PET-OMat-S (machine-learned potential) gives a neutral Be-on-Ni antisite (12-fold site) in BeNi3Al2 in Cmmm (24-atom cell, from the pure elements) a defect formation enthalpy ΔH_f of 1.08 eV.